Calculated properties

Formula  Symmetry  Case  Functional  Remark  Surface energy [J/m2]
monoclinic Cd3LiCsO4 (010) surface  #8  film 5.6 angstroms in thickness  r2SCAN  -  0.81
rhombohedral chromium gallium carbide (Cr2GaC)  #166  (11-20) slab, film 4.3 angstroms in thickness  SevenNet-0 (machine-learned potential)  -  2.59
tetragonal rubidium copper trichloride (RbCuCl3)  #140  (100) slab, film 10.5 angstroms in thickness  r2SCAN  -  0.17
TlMnAsI6  P312  (11-20) surface, 3.7 Å film  PET-OMat-S (machine-learned potential)  -  0.06
tetragonal Pd2CoTi3 (101) surface  #123  film 10.8 angstroms in thickness  MACE-MPA-0 (machine-learned potential)  -  1.93
Sc4NS  C2/m  (010) surface, 10.0 Å film  PBEsol  -  1.60
rhombohedral ScRbS2 (11-20) surface  #166  film 11.4 angstroms in thickness  r²SCAN+D3(BJ)-ATM  -  0.65
orthorhombic AlIn2Sb3 (010) surface  #44  film 13.6 angstroms in thickness  PET-MAD-S 1.6 (machine-learned potential)  -  0.45
tetragonal InTa3 (110) surface  #123  film 12.1 angstroms in thickness  HSE06  doubtful: it includes the strain energy of another functional's geometry  2.13
hexagonal CoFe7 (11-20) surface  #187  film 3.6 angstroms in thickness  EAM (force field)  -  1.70
tetragonal ReCs2FBr5 (100) surface  #107  film 3.7 angstroms in thickness  r²SCAN+D3(BJ)  not the ground state  0.19
MgCrF6  P312  (11-20) surface, 12.0 Å film  PET-OMat-S (machine-learned potential)  -  0.80
BaAg2Sn2  I4/mmm  (100) surface, 4.8 Å film  MS-B86bl  doubtful: it includes the strain energy of another functional's geometry  0.65
monoclinic Al4NiSc (110) surface  #11  film 11.4 angstroms in thickness  PBEsol  -  1.75
rhombohedral AlIn3P4 (11-20) surface  #166  film 9.5 angstroms in thickness  rVV10  doubtful: it includes the strain energy of another functional's geometry  0.63
hexagonal AlTaTi (10-10) surface  #194  film 3.9 angstroms in thickness  PET-OMat-S (machine-learned potential)  -  2.16